Calculated properties

Li1 P2 Sn2 (R-3m) by DFT (PBEsol) → logarithmic mean energy of the phonons that couple 9.7 meV, London penetration depth without defects 72 nm, coherence length without defects 329 nm, spread of the superconducting gap over the Fermi surface 35 %, product of λ and the phonons' mean square energy 141 meV²
ThHfSn (P4/nmm) by DFT (PBEsol) → logarithmic mean energy of the phonons that couple 8.7 meV, product of λ and the phonons' mean square energy 35 meV²
Co1 P1 Th1 (I41md) by DFT (PBEsol) → logarithmic mean energy of the phonons that couple 15.7 meV, London penetration depth without defects 90 nm, coherence length without defects 561 nm, product of λ and the phonons' mean square energy 170 meV²
In2 N2 Sc3 Zr1 (P3m1) by DFT (PBEsol) → logarithmic mean energy of the phonons that couple 23.7 meV, product of λ and the phonons' mean square energy 332 meV²
Nb3Sb (Pm-3n) by DFT (PBEsol) → logarithmic mean energy of the phonons that couple 19.6 meV, product of λ and the phonons' mean square energy 149 meV²
As3 B1 Nb4 (R3m) by DFT (PBEsol) → logarithmic mean energy of the phonons that couple 21.4 meV, product of λ and the phonons' mean square energy 251 meV²
Ag1 Hg2 Sc1 (Fm-3m) by DFT (PBEsol) → logarithmic mean energy of the phonons that couple 5.6 meV, London penetration depth without defects 45 nm, coherence length without defects 1286 nm, product of λ and the phonons' mean square energy 58 meV²
Ni1 Sb1 Sr1 (I41md) by DFT (PBEsol) → logarithmic mean energy of the phonons that couple 11.9 meV, product of λ and the phonons' mean square energy 55 meV²
Be3 Nb2 (Fdd2) by DFT (PBEsol) → logarithmic mean energy of the phonons that couple 24.1 meV, London penetration depth without defects 76 nm, coherence length without defects 117 nm, spread of the superconducting gap over the Fermi surface 35 %, product of λ and the phonons' mean square energy 593 meV²
Pt1 Ra2 (R-3m) by DFT (PBEsol) → logarithmic mean energy of the phonons that couple 5.3 meV, product of λ and the phonons' mean square energy 6 meV²
C4 Y1 (Cmcm) by DFT (PBEsol) → logarithmic mean energy of the phonons that couple 40.2 meV, London penetration depth without defects 60 nm, coherence length without defects 2498 nm, product of λ and the phonons' mean square energy 1826 meV²
La6 Th1 Y1 (Fm-3m) by DFT (PBEsol) → logarithmic mean energy of the phonons that couple 7.4 meV, London penetration depth without defects 90 nm, coherence length without defects 11 nm, spread of the superconducting gap over the Fermi surface 15 %, product of λ and the phonons' mean square energy 108 meV²
BeAl3 (Pm-3m) by DFT (r2SCAN) → logarithmic mean energy of the phonons that couple 29.3 meV, London penetration depth without defects in r2SCAN 21 nm, coherence length without defects in r2SCAN 250 nm, spread of the superconducting gap over the Fermi surface in r2SCAN 29 %, product of λ and the phonons' mean square energy in r2SCAN 645 meV²
Th1 Y1 (P4/mmm) by DFT (PBEsol) → logarithmic mean energy of the phonons that couple 9.6 meV, London penetration depth without defects 49 nm, coherence length without defects 147 nm, spread of the superconducting gap over the Fermi surface 47 %, product of λ and the phonons' mean square energy 82 meV²
YRe2 (Fd-3m) by DFT (PBEsol) → logarithmic mean energy of the phonons that couple 12.5 meV, London penetration depth without defects 53 nm, coherence length without defects 46 nm, spread of the superconducting gap over the Fermi surface 49 %, product of λ and the phonons' mean square energy 186 meV²
CsCl-type ScZn by DFT (PBEsol) → logarithmic mean energy of the phonons that couple 16.2 meV, product of λ and the phonons' mean square energy 131 meV²